Crystal, Space group, System, Functional, Remark, Result, experiment
AlZrSiN, P63mc, lattice parameters set to AlTiSiN values, HISS, "doubtful: the average over energy may be far from the value at the Fermi level itself, and can even change the other way", mean density of states in a window of roughly ±0.2 eV centred on EF 0.404 states/eV per atom, -
MgTaNi2 intermetallic, P4/mmm, -, PBEsol, -, lowest q = 0 optical phonon frequency ν_opt (minus sign if imaginary) 145.5 1/cm; e-ph resistivity at 300 K (I ∥ ab) 17.23 uOhm cm; e-ph resistivity at 300 K (I ∥ c) 16.43 uOhm cm; λep 0.311; 300 K electron mean free path 9.308 nm, -
scandium yttrium oxide ScYO3, R-3, lattice parameters set to ScInO3 values, r2SCAN, -, average nearest-neighbor distance 2.062 Å; average distance from the Y site to its 6 nearest neighbors 2.241 Å, -
Zn2GeSiN4, I-4, -, r2SCAN+D3(BJ)-ATM, doubtful, direction-averaged hole mass mh (harmonic mean) 1.289 m_e, -
zirconium palladium nickel silicide ZrPdNiSi2, I-4m2, -, SevenNet-0 (machine-learned potential), -, elastic stiffness c44 54.89 GPa; Voigt-Reuss-Hill Poisson ratio ν_VRH 0.384; polycrystalline longitudinal sound velocity 5.840 km/s; aggregate shear-wave velocity VS 2.535 km/s; ΘD (elastic) 346.0 K, -
FrK4Br5, Immm, -, mBEEF, -, ΔEf -2.04 eV/atom, -
magnesium zinc sulfide MgZnS2, P3m1, uniaxial [1-100] strain of +3%, PBEsol, -, volume per atom 21.1 Å^3/atom, -
Cd2Sn2S3Se, Cm, -, vdW-DF3-opt1, doubtful: it includes the strain energy of another functional's geometry, ΔEf -0.55 eV/atom, -
Cs2MgGeCl6, Fm-3m, -, HSE06, -, theoretical lowest direct band-gap energy E_dir 4.394 eV, -
lead zinc sulfide Pb3ZnS4, P4/mmm, -, PBEsol, -, K0 55 GPa, -
Mn3HgS3Te, Pmm2, -, r2SCAN, not the ground state, largest on-site spin moment 4.492 Bohr magnetons, -
LaIrAs2, R-3m, -, HSE06, doubtful: it includes the strain energy of another functional's geometry, ΔEf -1.12 eV/atom, -
cesium lithium hafnium fluoride CsLiHfF6, P312, -, SevenNet-0 (machine-learned potential), without LO-TO splitting, highest-frequency Γ mode without LO–TO splitting 564 1/cm, -
InGaPAs, P3m1, "biaxial ε∥ = -1.6%, (10-10) plane", GFN1-xTB (tight binding), -, energy relative to the unstrained structure 4.735 meV/atom; mean in-plane stress (negative in compression) -1.945 GPa, -
silicon(IV) oxide, P21/c, -, r2SCAN+D3(BJ)-ATM, -, static dielectric constant κ 4.1, SiO2 (phase not stated): static permittivity = 3.9
calcium indium germanide CaIn2Ge2, C2/m, -, HSE06, -, volume per atom 25.2 Å^3/atom, -
cristobalite-type boron arsenate, I-4, "biaxial ε∥ = -2.4%, (110) plane", PET-MAD-S 1.6 (machine-learned potential), -, "lowest q = 0 optical phonon frequency ν_opt (minus sign if imaginary) 213.0 1/cm; κl,avg (300 K) 39.72 W/m-K; κL perpendicular to c at 300 K 42.33 W/m-K; c-axis lattice thermal conductivity at 300 K 34.52 W/m-K; orientation-averaged phonon thermal conductivity at 300 K for isotopically pure material 39.85 W/m-K", -
NiAu5Sn6 intermetallic, R-3, -, PBEsol, -, K0 94 GPa, -
Sr3AsIBr2, P4/mmm, -, PBEsol, doubtful, one-third of the trace of the high-frequency dielectric tensor 5.253; direction-averaged n(0) 2.292, -
MgZrIrAl, F-43m, -, PET-OMat-S (machine-learned potential), -, "lowest q = 0 optical phonon frequency ν_opt (minus sign if imaginary) 144.5 1/cm; κl,avg (300 K) 5.388 W/m-K; orientation-averaged phonon thermal conductivity at 300 K for isotopically pure material 5.446 W/m-K", -
SbTaO4, Cmc21, -, LDA, doubtful: it includes the strain energy of another functional's geometry, ΔEf -2.54 eV/atom, -
Ag3SO4F, P-43m, "-3% uniaxial strain along [110], other dimensions held", PBEsol, -, theoretical lowest direct band-gap energy E_dir 1.667 eV, -
Y2Co3Al intermetallic, R-3m, -, PBEsol, -, volume per atom 15.4 Å^3/atom, -
Y2PdAg, P4/mmm, -, BEEF-vdW, -, ρλ figure of merit for basal-plane transport 9.512 10⁻¹⁶ Ω m²; product of resistivity and electron mean free path along the c direction 10.07 10⁻¹⁶ Ω m², -
YNi4Sn intermetallic, Cmmm, -, PBEsol+DMFT, -, largest lasting magnetic moment of any d shell in the paramagnetic regime 0.092 Bohr magnetons; instantaneous d-shell moment (maximum over sites) 1.006 Bohr magnetons; quasiparticle mass enhancement factor m*/mb 1.435, -
rubidium cadmium phosphide RbCdP, P-6m2, -, PET-OMat-S (machine-learned potential), -, K0 27 GPa, -
LaLuCu2O2S2, P4mm, -, PBEsol, without LO-TO splitting, highest-frequency Γ mode without LO–TO splitting 513 1/cm, -
TiOs2Pb intermetallic, Fm-3m, -, HISS, doubtful, theoretical lowest direct band-gap energy E_dir 0.849 eV, -
ZrTiZn10 intermetallic, C2/m, -, PET-OMAD-S (machine-learned potential), -, VRH shear modulus G 49.11 GPa; Hill-averaged Young's modulus 126.3 GPa; highest Gamma-point phonon wavenumber of the calculated cell 279.9 1/cm; enthalpy of mixing ΔH_mix from the Cmmm end members TiZn5 and ZrZn5 7.402 meV/atom; Voigt-Reuss-Hill Poisson ratio ν_VRH 0.286; polycrystalline longitudinal sound velocity 4.699 km/s, -
Ge3SiC4, Pm, -, PBEsol, -, lowest q = 0 optical phonon frequency ν_opt (minus sign if imaginary) 110.9 1/cm, -
ScNb3Zr2 intermetallic, P-62m, -, SevenNet-l3i5 (machine-learned potential), -, K0 127 GPa, -
Na2SbO3F, I4mm, -, PBEsol, -, elastic stiffness c13 52.07 GPa; elastic stiffness c33 119.2 GPa; elastic stiffness c44 28.23 GPa; Voigt-Reuss-Hill Poisson ratio ν_VRH 0.290; polycrystalline longitudinal sound velocity 5.897 km/s; aggregate shear-wave velocity VS 3.207 km/s, -